{"compound": "W(OH)* → W* + OH* on the W(110) surface", "method": "harmonic transition-state theory on RPBE//rev-vdW-DF2", "log10 of the forward rate constant in s⁻¹ (200 °C)": 0.7, "log10 of the forward rate constant in s⁻¹ (300 °C)": 2.7, "log10 of the forward rate constant in s⁻¹ (400 °C)": 4.1, "log10 of the backward rate constant in s⁻¹ (300 °C, per site at unit coverages)": 8.2}
{"compound": "*HCOOH → *CHOH + *O over Ir(111)", "method": "harmonic transition-state theory on optB88-vdW//rev-vdW-DF2", "remark": "the same calculation in rev-vdW-DF2 missed its lab check on barriers", "log10 of the forward rate constant in s⁻¹ (200 °C)": 2.4, "log10 of the forward rate constant in s⁻¹ (300 °C)": 4.0, "log10 of the forward rate constant in s⁻¹ (400 °C)": 5.2, "log10 of the backward rate constant in s⁻¹ (300 °C, per site at unit coverages)": 5.6, "log10 of the reaction probability per collision from the gas (300 °C)": -6.3}
{"compound": "*CHCHO → *C2H2 + *O over Mo(110)", "method": "harmonic transition-state theory on r²SCAN+rVV10//rev-vdW-DF2", "remark": "the same calculation in rev-vdW-DF2 missed its lab check on barriers", "log10 of the forward rate constant in s⁻¹ (200 °C)": 13.0, "log10 of the forward rate constant in s⁻¹ (300 °C)": 13.1, "log10 of the forward rate constant in s⁻¹ (400 °C)": 13.1, "log10 of the backward rate constant in s⁻¹ (300 °C, per site at unit coverages)": -9.6}
{"compound": "Ti(NH3)Br3(a) → TiBr3(a) + NH3(a), TiN(100), N/Ti termination", "method": "harmonic transition-state theory on optB88-vdW//rev-vdW-DF2", "remark": "the same calculation in rev-vdW-DF2 missed its lab check on barriers", "log10 of the forward rate constant in s⁻¹ (200 °C)": 5.7, "log10 of the forward rate constant in s⁻¹ (300 °C)": 7.0, "log10 of the forward rate constant in s⁻¹ (400 °C)": 7.8}
{"compound": "surface decomposition of Ru(C2H5)Cl(CO)3* to Ru(C2H4)Cl(CO)3* + H* on the Al termination of RuAl(100)", "method": "harmonic transition-state theory on rev-vdW-DF2", "remark": "this method missed its lab check on barriers", "log10 of the forward rate constant in s⁻¹ (200 °C)": -2.7, "log10 of the forward rate constant in s⁻¹ (300 °C)": 0.0, "log10 of the forward rate constant in s⁻¹ (400 °C)": 1.8, "log10 of the backward rate constant in s⁻¹ (300 °C, per site at unit coverages)": 3.3}
{"compound": "dissociation of adsorbed CH2NH into adsorbed CHNH and an adsorbed H atom on Si-terminated IrSi(011) (axes b < a < c)", "method": "harmonic transition-state theory on RPBE//rev-vdW-DF2", "log10 of the forward rate constant in s⁻¹ (200 °C)": 9.7, "log10 of the forward rate constant in s⁻¹ (300 °C)": 10.3, "log10 of the forward rate constant in s⁻¹ (400 °C)": 10.8, "log10 of the backward rate constant in s⁻¹ (300 °C, per site at unit coverages)": 7.4, "log10 of the reaction probability per collision from the gas (300 °C)": -0.3}
{"compound": "the reaction ScI* → Sc* + I* on Al/Sc-terminated Al3Sc(111)", "method": "harmonic transition-state theory on RPBE//rev-vdW-DF2", "remark": "no saddle was found on the path", "log10 of the forward rate constant in s⁻¹ (200 °C)": 3.1, "log10 of the forward rate constant in s⁻¹ (300 °C)": 4.9, "log10 of the forward rate constant in s⁻¹ (400 °C)": 6.2, "log10 of the backward rate constant in s⁻¹ (300 °C, per site at unit coverages)": 12.9}
{"compound": "the reaction Ru(CH2CHCH2)(cod)* → Ru(CH2CHCH2)* + cod* on Ru(0001)", "system": "cod: 1,5-cyclooctadiene", "method": "harmonic transition-state theory on r²SCAN+rVV10//rev-vdW-DF2", "remark": "the same calculation in rev-vdW-DF2 missed its lab check on barriers; only an estimate, as no saddle converged", "log10 of the forward rate constant in s⁻¹ (200 °C)": -5.4, "log10 of the forward rate constant in s⁻¹ (300 °C)": -1.7, "log10 of the forward rate constant in s⁻¹ (400 °C)": 0.8, "log10 of the backward rate constant in s⁻¹ (300 °C, per site at unit coverages)": -5.8}
{"compound": "the reaction CHCHO* → HCO* + CH* on Rh(111)", "method": "harmonic transition-state theory on rev-vdW-DF2", "remark": "this method missed its lab check on barriers", "log10 of the forward rate constant in s⁻¹ (200 °C)": 7.4, "log10 of the forward rate constant in s⁻¹ (300 °C)": 8.3, "log10 of the forward rate constant in s⁻¹ (400 °C)": 9.0, "log10 of the backward rate constant in s⁻¹ (300 °C, per site at unit coverages)": 4.7}
{"compound": "CH2CCHCHCHCHCC dissociation into CH2CCHCH and CHCHCC on the Si-terminated (011) surface of PtSi (lattice axes b < a < c)", "method": "harmonic transition-state theory on rev-vdW-DF2", "remark": "this method missed its lab check on barriers; a much lower path may exist", "log10 of the forward rate constant in s⁻¹ (200 °C)": -8.5, "log10 of the forward rate constant in s⁻¹ (300 °C)": -4.9, "log10 of the forward rate constant in s⁻¹ (400 °C)": -2.4, "log10 of the backward rate constant in s⁻¹ (300 °C, per site at unit coverages)": -6.9}
{"compound": "loss of one Br atom from adsorbed SiBr2CH3 to the surface, forming SiBrCH3* and Br*, on Si-terminated TiSi2 (C54) (111)", "method": "harmonic transition-state theory on RPBE//rev-vdW-DF2", "log10 of the forward rate constant in s⁻¹ (200 °C)": 12.4, "log10 of the forward rate constant in s⁻¹ (300 °C)": 12.4, "log10 of the forward rate constant in s⁻¹ (400 °C)": 12.5, "log10 of the backward rate constant in s⁻¹ (300 °C, per site at unit coverages)": 11.2}
{"compound": "the reaction CH3CH2CH* → CH3CH2C* + H* on Al-terminated γ-TiAl(110)", "method": "harmonic transition-state theory on r²SCAN+rVV10//rev-vdW-DF2", "remark": "the same calculation in rev-vdW-DF2 missed its lab check on barriers; the slab's lower magnetic state isn't used", "log10 of the forward rate constant in s⁻¹ (200 °C)": 9.7, "log10 of the forward rate constant in s⁻¹ (300 °C)": 10.4, "log10 of the forward rate constant in s⁻¹ (400 °C)": 10.8, "log10 of the backward rate constant in s⁻¹ (300 °C, per site at unit coverages)": 5.5}
{"compound": "reaction TaH3Cp2* → TaH2Cp2* + H* on Si-terminated TaSi2(10-12)", "method": "harmonic transition-state theory on RPBE//rev-vdW-DF2", "remark": "it probably has a faster way to split", "log10 of the forward rate constant in s⁻¹ (200 °C)": 8.9, "log10 of the forward rate constant in s⁻¹ (300 °C)": 9.5, "log10 of the forward rate constant in s⁻¹ (400 °C)": 9.9, "log10 of the backward rate constant in s⁻¹ (300 °C, per site at unit coverages)": 2.9, "log10 of the reaction probability per collision from the gas (300 °C)": -8.3}
{"compound": "reaction chain-C6* → CCCCC* + C* on Al-terminated θ-CuAl2(001)", "system": "chain-C6: a chain of bare carbon atoms", "method": "harmonic transition-state theory on rev-vdW-DF2", "remark": "this method missed its lab check on barriers; the surface itself rearranges", "log10 of the forward rate constant in s⁻¹ (200 °C)": -2.6, "log10 of the forward rate constant in s⁻¹ (300 °C)": 0.1, "log10 of the forward rate constant in s⁻¹ (400 °C)": 2.0, "log10 of the backward rate constant in s⁻¹ (300 °C, per site at unit coverages)": 0.0}
{"compound": "reaction Ru(C6H6)(chd)* → Ru(C6H6)* + chd* on Ru/Si-terminated CsCl-type RuSi(110)", "system": "chd: 1,3-cyclohexadiene", "method": "harmonic transition-state theory on optB88-vdW//rev-vdW-DF2", "remark": "the same calculation in rev-vdW-DF2 missed its lab check on barriers; only an estimate, as no saddle converged", "log10 of the forward rate constant in s⁻¹ (200 °C)": -16.8, "log10 of the forward rate constant in s⁻¹ (300 °C)": -11.4, "log10 of the forward rate constant in s⁻¹ (400 °C)": -7.6, "log10 of the backward rate constant in s⁻¹ (300 °C, per site at unit coverages)": -27.8, "log10 of the reaction probability per collision from the gas (300 °C)": -21.3}
{"compound": "the reaction SiClI* → SiCl* + I* on Si-terminated tetragonal MoSi2(112)", "method": "harmonic transition-state theory on RPBE//rev-vdW-DF2", "log10 of the forward rate constant in s⁻¹ (200 °C)": 11.5, "log10 of the forward rate constant in s⁻¹ (300 °C)": 11.6, "log10 of the forward rate constant in s⁻¹ (400 °C)": 11.7}
{"compound": "Ir(C2H4)F5(a) → IrF5(a) + C2H4(a), IrAl(110), Al/Ir termination", "method": "harmonic transition-state theory on RPBE//rev-vdW-DF2", "remark": "only an estimate, as no saddle converged", "log10 of the forward rate constant in s⁻¹ (200 °C)": 11.0, "log10 of the forward rate constant in s⁻¹ (300 °C)": 11.6, "log10 of the forward rate constant in s⁻¹ (400 °C)": 12.1, "log10 of the backward rate constant in s⁻¹ (300 °C, per site at unit coverages)": 3.1}
{"compound": "cleavage of the bond to Cl in SiCl2N(C(CH3)(NCH(CH3)2))(CH(CH3)2)* yielding SiClN(C(CH3)(NCH(CH3)2))(CH(CH3)2)* and one Cl adatom on the Ni-terminated δ-Ni2Si(100) slab (bulk axes b < a < c)", "method": "harmonic transition-state theory on optB88-vdW//rev-vdW-DF2", "remark": "the same calculation in rev-vdW-DF2 missed its lab check on barriers; the barrier may be too low, as DFT didn't follow the whole path", "log10 of the forward rate constant in s⁻¹ (200 °C)": 10.7, "log10 of the forward rate constant in s⁻¹ (300 °C)": 11.1, "log10 of the forward rate constant in s⁻¹ (400 °C)": 11.4, "log10 of the backward rate constant in s⁻¹ (300 °C, per site at unit coverages)": 8.1}
{"compound": "loss of one F atom from adsorbed SiF4 to the surface, forming SiF3* and F*, on Si-terminated WSi2(112) in the tetragonal phase", "method": "harmonic transition-state theory on RPBE//rev-vdW-DF2", "remark": "DFT didn't follow the whole path", "log10 of the forward rate constant in s⁻¹ (200 °C)": -2.4, "log10 of the forward rate constant in s⁻¹ (300 °C)": 0.0, "log10 of the forward rate constant in s⁻¹ (400 °C)": 1.7, "log10 of the backward rate constant in s⁻¹ (300 °C, per site at unit coverages)": -8.4, "log10 of the reaction probability per collision from the gas (300 °C)": -15.8}
{"compound": "surface decomposition of Al(C2H5)3Br* to Al(C2H5)3* + Br* on the Al termination of Al3Ta(110)", "method": "harmonic transition-state theory on RPBE//rev-vdW-DF2", "remark": "the barrier may be too low, as DFT didn't follow the whole path", "log10 of the forward rate constant in s⁻¹ (200 °C)": 8.8, "log10 of the forward rate constant in s⁻¹ (300 °C)": 9.5, "log10 of the forward rate constant in s⁻¹ (400 °C)": 10.1, "log10 of the backward rate constant in s⁻¹ (300 °C, per site at unit coverages)": 10.5}
{"compound": "*CH3CH2OH → *CH2CH2OH + *H over Cu(111)", "method": "harmonic transition-state theory on rev-vdW-DF2", "remark": "this method missed its lab check on barriers", "log10 of the forward rate constant in s⁻¹ (200 °C)": -2.1, "log10 of the forward rate constant in s⁻¹ (300 °C)": 0.3, "log10 of the forward rate constant in s⁻¹ (400 °C)": 2.0, "log10 of the backward rate constant in s⁻¹ (300 °C, per site at unit coverages)": 7.2, "log10 of the reaction probability per collision from the gas (300 °C)": -11.7}